Relaxed structures from a DFT study of P on B's site at the B core of the 30° Shockley partial in BP (F-43m)

They can include metastable forms and reference structures, such as a clean host or a free molecule. Learned potentials proposed many of the starting structures, and made any amorphous part.

The defect in the dipole's cell (B287P289, charge +2), relaxed in r2SCAN:
576
Lattice="17.1489 -15.7539 0.7958 16.2748 15.7539 -0.6512 0 0 12.8304" pbc="T T T"
P 10.005 7.533 -0.247
B 11.878 8.182 -0.155
B 22.992 8.191 -0.197
P 13.769 4.906 -0.102
P 19.33 4.912 -0.083
B 15.622 5.56 -0.082
B 21.167 5.574 -0.127
P 15.607 7.523 -0.095
P 21.153 7.528 -0.135
B 17.46 8.176 -0.09
P 17.467 10.139 -0.069
P 11.897 10.156 -0.137
B 13.771 10.802 -0.077
B 19.317 10.79 -0.087
P 17.538 2.289 -0.014
B 13.816 2.942 -0.049
B 19.372 2.951 -0.041
P 13.822 12.768 -0.014
P 19.343 12.752 -0.036
B 15.693 13.429 0.011
P 10.333 -0.368 0.145
P 15.787 -0.333 0.085
B 12.126 0.313 0.074
B 17.616 0.326 0.065
B 10.367 -2.344 0.241
B 21.46 -2.285 0.208
P 23.417 -5.555 0.359
B 8.578 -5.026 0.377
B 25.292 -4.877 0.45
P 8.58 -3.114 0.373
P 25.292 -2.872 0.397
P 6.719 -5.627 0.468
B 4.906 -2.348 0.572
B 27.223 -2.304 0.721
P 4.958 -0.353 0.704
B 3.176 0.332 0.787
P 32.973 -0.337 0.926
P 27.532 -0.358 1.032
B 31.156 0.339 0.969
P 3.366 2.309 0.957
B 5.265 2.95 1.032
P 5.306 4.92 1.101
B 27.636 3.045 1.216
P 27.631 4.993 1.253
B 7.188 5.548 1.256
B 9.069 8.204 1.324
P 9.144 2.239 1.43
P 25.773 2.569 1.368
P 10.961 4.898 1.423
B 23.929 5.613 1.375
P 23.922 7.556 1.381
B 11.001 2.927 1.489
B 22.132 2.973 1.503
P 16.557 4.906 1.531
P 22.099 4.933 1.466
B 12.824 5.558 1.482
B 18.402 5.561 1.521
P 12.814 7.528 1.465
P 18.384 7.521 1.509
B 14.677 8.179 1.505
B 20.229 8.174 1.481
P 14.691 10.146 1.528
P 20.231 10.129 1.498
B 16.552 10.799 1.545
P 7.674 -0.542 1.597
P 23.896 -0.36 1.639
B 20.396 0.336 1.642
P 14.759 2.286 1.58
P 20.307 2.299 1.564
B 16.602 2.944 1.578
P 16.594 12.764 1.603
B 18.449 13.424 1.595
B 16.831 -12.769 1.745
P 13.023 -0.343 1.712
P 18.565 -0.331 1.673
B 9.384 0.29 1.715
B 14.853 0.323 1.68
P 14.976 -13.43 1.751
P 16.872 -10.805 1.804
B 18.732 -10.155 1.823
P 18.745 -8.188 1.847
B 15.039 -7.527 1.842
P 15.021 -5.568 1.832
B 16.865 -4.914 1.822
P 11.288 -2.979 1.847
P 16.819 -2.951 1.776
B 13.111 -2.306 1.788
B 18.662 -2.294 1.773
B 13.199 -10.131 1.851
P 13.194 -8.177 1.87
B 20.608 -7.54 1.888
P 20.595 -5.571 1.871
B 11.32 -4.937 1.885
B 22.458 -4.919 1.93
P 22.407 -2.953 1.864
B 24.273 -2.282 1.924
P 24.353 -8.215 2.03
B 9.498 -7.56 1.967
P 9.49 -5.618 1.974
B 7.649 -2.438 1.964
P 25.776 0.511 2.006
P 26.234 -5.559 2.098
B 5.798 -4.981 2.095
P 5.811 -3.037 2.127
B 28.118 -4.939 2.254
P 28.166 -2.971 2.329
B 6.028 0.295 2.278
B 30.063 -2.319 2.396
P 2.27 -0.343 2.373
B 0.453 0.333 2.419
P 30.264 -0.337 2.566
P 6.215 2.258 2.627
B 28.484 0.347 2.657
P 28.525 2.348 2.78
B 8.131 2.865 2.941
P 8.132 4.867 2.904
B 26.703 5.623 2.884
B 24.83 3.126 2.996
P 24.839 5.036 2.979
B 10.005 5.545 2.993
P 10.005 7.534 2.962
B 22.999 8.184 3.012
P 11.959 2.275 3.14
P 23.043 2.341 3.112
P 13.766 4.905 3.106
P 19.335 4.911 3.124
B 15.621 5.559 3.126
B 21.174 5.572 3.082
P 15.607 7.523 3.113
P 21.156 7.528 3.072
B 11.877 8.183 3.054
B 17.46 8.177 3.117
P 17.471 10.14 3.138
P 11.895 10.158 3.077
B 13.768 10.803 3.135
B 19.323 10.793 3.119
B 23.069 0.359 3.242
P 17.544 2.289 3.192
B 13.81 2.94 3.161
B 19.379 2.949 3.168
P 13.816 12.77 3.203
P 19.359 12.757 3.169
B 15.686 13.43 3.224
P 17.731 -13.437 3.338
P 15.803 -0.333 3.289
P 21.279 -0.323 3.29
B 12.066 0.313 3.303
B 17.634 0.326 3.27
B 14.086 -12.756 3.383
B 19.603 -12.776 3.364
P 14.108 -10.794 3.438
P 19.652 -10.811 3.428
B 15.957 -10.145 3.419
P 15.963 -8.183 3.442
B 17.816 -7.532 3.447
P 17.799 -5.569 3.435
B 14.091 -4.918 3.436
P 14.048 -2.958 3.393
P 19.604 -2.954 3.404
B 15.882 -2.296 3.368
B 21.451 -2.287 3.428
P 10.232 -0.374 3.374
B 21.526 -10.168 3.489
P 10.429 -8.192 3.548
P 21.545 -8.193 3.509
B 12.269 -7.533 3.487
P 12.254 -5.579 3.478
B 19.653 -4.917 3.456
B 10.351 -2.33 3.453
B 23.417 -7.545 3.601
P 23.418 -5.558 3.57
B 8.553 -4.961 3.591
P 8.54 -3 3.589
P 25.303 -2.886 3.621
P 6.717 -5.621 3.677
B 25.294 -4.883 3.655
B 4.939 -2.351 3.777
B 27.237 -2.28 3.922
P 5.079 -0.372 3.886
B 3.249 0.322 3.965
B 25.804 0.526 4.051
P 27.509 -0.317 4.22
P 32.951 -0.337 4.156
B 31.132 0.339 4.21
P 3.379 2.303 4.157
B 5.273 2.942 4.228
P 5.31 4.916 4.304
B 27.624 3.037 4.414
P 25.799 2.422 4.505
P 27.63 4.979 4.459
B 7.19 5.546 4.461
B 9.068 8.207 4.532
P 9.118 2.229 4.646
P 10.956 4.893 4.633
B 23.927 5.616 4.614
P 23.922 7.557 4.605
B 10.989 2.919 4.699
B 22.13 2.972 4.728
P 16.558 4.906 4.738
P 22.098 4.932 4.682
B 12.821 5.554 4.69
B 18.402 5.561 4.727
P 12.813 7.525 4.672
P 18.384 7.52 4.716
B 14.677 8.177 4.712
B 20.228 8.173 4.688
P 14.693 10.144 4.735
P 20.228 10.126 4.707
P 24.154 -0.288 4.794
P 14.763 2.286 4.785
P 20.305 2.299 4.782
B 16.604 2.944 4.784
B 16.554 10.798 4.751
P 16.598 12.763 4.807
B 18.455 13.424 4.797
P 13.04 -0.342 4.9
P 18.555 -0.331 4.899
B 14.863 0.323 4.875
B 20.378 0.335 4.881
P 14.97 -13.43 4.97
B 16.826 -12.768 4.958
P 16.87 -10.804 5.015
B 18.73 -10.152 5.032
P 15.02 -5.569 5.041
B 16.864 -4.914 5.031
P 11.291 -2.979 5.047
P 16.817 -2.952 4.986
B 13.115 -2.306 4.99
B 18.659 -2.295 4.986
B 9.274 0.279 4.984
B 13.194 -10.133 5.059
P 13.194 -8.179 5.079
P 18.746 -8.185 5.056
B 15.038 -7.528 5.051
B 20.61 -7.535 5.097
P 20.601 -5.564 5.08
B 11.322 -4.938 5.087
B 22.466 -4.903 5.138
P 22.433 -2.928 5.073
B 24.303 -2.24 5.124
P 24.353 -8.216 5.237
B 9.498 -7.561 5.165
P 9.492 -5.62 5.162
P 26.231 -5.555 5.31
B 5.793 -4.986 5.307
B 7.623 -2.43 5.261
P 5.798 -3.044 5.353
B 28.112 -4.926 5.466
P 28.15 -2.951 5.544
B 30.044 -2.311 5.61
P 2.299 -0.344 5.559
B 0.482 0.333 5.609
B 5.913 0.313 5.551
P 7.613 -0.538 5.665
P 30.173 -0.326 5.8
P 6.19 2.271 5.849
B 28.336 0.368 5.893
P 28.48 2.344 5.995
P 8.128 4.871 6.114
B 26.704 5.612 6.09
B 8.121 2.874 6.153
B 24.889 2.976 6.193
P 24.87 4.948 6.18
B 10.003 5.545 6.201
P 10.005 7.534 6.169
B 22.992 8.192 6.22
P 11.968 2.276 6.344
P 23.073 2.319 6.319
P 13.769 4.906 6.313
P 19.33 4.911 6.332
B 15.622 5.56 6.333
B 21.167 5.574 6.291
P 15.607 7.523 6.321
P 21.153 7.528 6.28
B 11.877 8.183 6.26
B 17.46 8.176 6.325
P 17.468 10.139 6.346
P 11.896 10.159 6.28
B 13.77 10.803 6.338
B 19.317 10.79 6.328
B 23.208 0.365 6.416
P 17.539 2.289 6.401
B 13.815 2.942 6.366
B 19.372 2.951 6.377
P 13.82 12.77 6.403
P 19.343 12.753 6.38
B 15.692 13.43 6.426
P 17.74 -13.437 6.542
P 15.787 -0.334 6.5
P 21.363 -0.321 6.474
B 12.125 0.313 6.489
B 17.615 0.325 6.482
B 14.061 -12.762 6.596
B 19.61 -12.778 6.566
P 14.099 -10.799 6.647
P 19.656 -10.812 6.633
B 15.951 -10.148 6.628
P 17.802 -5.567 6.643
B 14.086 -4.918 6.644
P 14.043 -2.957 6.602
P 19.612 -2.948 6.609
B 15.877 -2.297 6.577
B 21.464 -2.283 6.631
P 10.333 -0.368 6.56
B 21.529 -10.17 6.694
P 15.962 -8.184 6.65
P 21.546 -8.194 6.715
B 12.265 -7.535 6.695
B 17.815 -7.531 6.655
P 12.248 -5.58 6.686
B 19.656 -4.913 6.663
B 10.367 -2.344 6.656
P 10.423 -8.193 6.755
B 23.417 -7.542 6.808
P 23.418 -5.553 6.778
B 8.578 -5.026 6.793
P 8.579 -3.114 6.788
P 25.294 -2.868 6.83
P 6.719 -5.626 6.883
B 25.289 -4.871 6.866
B 4.906 -2.348 6.987
B 27.211 -2.256 7.144
P 4.958 -0.353 7.119
B 3.177 0.332 7.202
P 32.972 -0.337 7.341
B 31.159 0.338 7.387
P 3.366 2.31 7.372
B 5.266 2.95 7.447
P 27.369 -0.286 7.507
P 5.306 4.921 7.516
B 27.601 3.03 7.643
P 27.622 4.972 7.672
B 7.188 5.549 7.671
B 9.069 8.207 7.739
P 9.144 2.239 7.845
P 25.771 2.399 7.829
P 10.961 4.899 7.838
B 23.929 5.615 7.791
P 23.922 7.554 7.795
B 11.001 2.927 7.904
B 22.134 2.972 7.922
P 16.556 4.906 7.946
P 22.101 4.931 7.881
B 12.824 5.558 7.897
B 18.401 5.562 7.936
P 12.814 7.528 7.879
P 18.384 7.521 7.924
B 14.677 8.179 7.92
B 20.229 8.174 7.895
P 14.691 10.146 7.943
P 20.231 10.129 7.913
P 7.674 -0.542 8.011
P 14.759 2.286 7.995
P 20.31 2.298 7.98
B 16.602 2.944 7.993
B 16.552 10.799 7.96
P 16.594 12.764 8.017
B 18.449 13.424 8.01
P 13.023 -0.343 8.127
P 18.568 -0.33 8.088
P 24.074 -0.277 8.086
B 9.384 0.29 8.13
B 14.852 0.323 8.095
B 20.397 0.335 8.059
P 14.975 -13.431 8.169
B 16.83 -12.769 8.161
P 16.871 -10.805 8.22
B 18.732 -10.154 8.238
P 15.02 -5.569 8.247
B 16.865 -4.914 8.237
P 16.82 -2.951 8.191
B 13.111 -2.306 8.203
B 18.662 -2.294 8.189
B 13.189 -10.136 8.268
P 13.192 -8.181 8.286
P 18.746 -8.187 8.262
B 15.037 -7.528 8.258
B 20.609 -7.537 8.304
P 20.6 -5.566 8.287
B 11.319 -4.937 8.3
B 22.461 -4.904 8.346
P 11.288 -2.979 8.262
P 22.427 -2.932 8.281
B 24.279 -2.235 8.338
P 24.353 -8.214 8.445
B 9.497 -7.56 8.383
P 9.49 -5.619 8.389
B 7.649 -2.438 8.379
B 25.762 0.538 8.398
P 26.234 -5.555 8.512
B 5.798 -4.981 8.51
P 5.811 -3.037 8.542
B 28.117 -4.927 8.667
P 28.159 -2.955 8.733
B 6.028 0.295 8.693
B 30.059 -2.315 8.808
P 2.27 -0.343 8.789
B 0.455 0.333 8.832
P 30.25 -0.335 8.971
B 28.473 0.341 9.045
P 6.215 2.258 9.043
P 28.52 2.336 9.186
P 8.133 4.867 9.319
B 26.699 5.622 9.295
B 8.131 2.866 9.356
B 24.835 3.122 9.388
P 24.84 5.022 9.385
B 10.005 5.545 9.408
P 10.005 7.534 9.376
B 22.998 8.185 9.425
P 23.053 2.337 9.525
P 13.766 4.905 9.521
P 19.334 4.911 9.538
B 15.621 5.559 9.541
B 21.172 5.573 9.495
P 15.607 7.524 9.528
P 21.155 7.528 9.487
B 11.877 8.184 9.468
B 17.46 8.177 9.532
P 11.895 10.16 9.486
B 13.768 10.804 9.549
B 19.323 10.793 9.534
B 23.082 0.358 9.629
P 11.959 2.275 9.556
P 17.544 2.289 9.607
B 13.81 2.94 9.576
B 19.377 2.95 9.58
P 17.47 10.141 9.553
P 13.816 12.771 9.611
P 19.359 12.757 9.584
B 15.686 13.429 9.638
P 15.802 -0.333 9.703
P 21.297 -0.318 9.694
B 12.066 0.313 9.718
B 17.632 0.326 9.682
P 17.732 -13.437 9.753
B 14.079 -12.757 9.797
B 19.604 -12.775 9.778
P 19.653 -10.81 9.843
B 15.955 -10.145 9.834
P 17.8 -5.568 9.85
P 14.048 -2.958 9.808
P 19.608 -2.951 9.817
B 15.882 -2.296 9.783
B 21.453 -2.28 9.837
P 10.232 -0.374 9.79
P 14.106 -10.796 9.85
B 21.526 -10.167 9.904
P 15.963 -8.183 9.857
P 21.545 -8.192 9.924
B 12.267 -7.533 9.901
B 17.815 -7.531 9.862
P 12.253 -5.58 9.893
B 14.09 -4.918 9.851
B 19.653 -4.915 9.871
B 10.351 -2.33 9.868
P 10.428 -8.195 9.961
B 23.417 -7.542 10.015
P 23.42 -5.554 9.983
B 8.553 -4.96 10.006
P 8.54 -3 10.004
P 25.305 -2.879 10.021
P 6.717 -5.621 10.092
B 25.294 -4.876 10.069
B 4.939 -2.351 10.192
B 27.235 -2.271 10.33
P 5.079 -0.372 10.301
B 25.8 0.534 10.291
B 3.249 0.322 10.38
P 27.478 -0.302 10.587
P 32.952 -0.338 10.569
B 31.135 0.339 10.609
P 3.379 2.303 10.571
B 5.273 2.941 10.643
P 5.31 4.916 10.719
B 27.617 3.039 10.813
P 25.798 2.395 10.875
P 27.628 4.977 10.866
B 7.19 5.546 10.876
B 9.069 8.206 10.947
P 10.956 4.893 11.048
B 23.925 5.619 11.013
P 23.921 7.558 11.018
P 9.118 2.229 11.061
B 10.989 2.919 11.114
B 22.127 2.975 11.129
P 22.097 4.933 11.094
B 12.821 5.554 11.105
B 18.402 5.561 11.142
P 12.813 7.525 11.086
P 18.384 7.52 11.131
B 14.677 8.177 11.127
B 20.228 8.173 11.102
P 14.693 10.144 11.149
P 20.228 10.126 11.122
P 24.177 -0.275 11.167
P 14.763 2.287 11.2
P 20.303 2.3 11.193
B 16.604 2.944 11.198
P 16.557 4.906 11.153
B 16.554 10.798 11.166
P 16.598 12.763 11.221
B 18.455 13.423 11.212
P 13.04 -0.342 11.315
P 18.553 -0.331 11.309
B 14.863 0.323 11.29
B 20.373 0.336 11.277
P 14.971 -13.43 11.378
B 16.827 -12.768 11.373
P 16.87 -10.804 11.428
B 18.731 -10.152 11.447
B 16.864 -4.914 11.445
P 16.817 -2.952 11.4
B 13.115 -2.305 11.405
B 18.658 -2.294 11.397
B 9.275 0.279 11.399
B 13.193 -10.132 11.471
P 13.194 -8.179 11.492
P 18.746 -8.185 11.47
B 15.038 -7.527 11.465
B 20.61 -7.534 11.511
P 15.02 -5.568 11.455
P 20.602 -5.563 11.493
B 11.322 -4.938 11.502
P 11.291 -2.979 11.462
P 22.436 -2.925 11.48
B 24.301 -2.228 11.522
B 9.497 -7.56 11.577
P 9.492 -5.62 11.577
B 22.466 -4.901 11.55
P 24.353 -8.216 11.651
P 26.231 -5.556 11.719
B 5.793 -4.986 11.722
B 7.623 -2.431 11.677
P 5.798 -3.045 11.768
B 28.113 -4.93 11.877
P 28.157 -2.957 11.936
B 30.048 -2.314 12.021
P 2.298 -0.344 11.974
B 0.481 0.333 12.022
B 5.913 0.312 11.966
P 7.613 -0.538 12.08
P 30.186 -0.33 12.2
B 28.351 0.378 12.239
P 6.19 2.271 12.265
P 28.486 2.351 12.385
B 24.878 2.987 12.548
P 8.128 4.871 12.529
B 26.707 5.616 12.498
B 8.121 2.874 12.568
P 24.867 4.964 12.582
B 10.003 5.545 12.616
P 23.064 2.326 12.724
B 23.189 0.371 12.771
P 11.968 2.276 12.759
P 21.343 -0.322 12.873
P 17.74 -13.437 12.956
B 14.066 -12.761 13.006
B 19.611 -12.778 12.981
P 19.655 -10.812 13.047
B 15.953 -10.147 13.042
P 14.043 -2.957 13.017
P 19.608 -2.95 13.022
B 15.877 -2.297 12.991
P 14.102 -10.797 13.057
B 21.529 -10.171 13.109
P 15.962 -8.183 13.064
P 21.546 -8.194 13.13
B 12.266 -7.534 13.108
B 17.816 -7.532 13.069
P 12.248 -5.579 13.101
P 17.801 -5.568 13.057
B 14.087 -4.918 13.059
B 19.655 -4.915 13.077
P 10.423 -8.189 13.168
B 23.418 -7.544 13.222
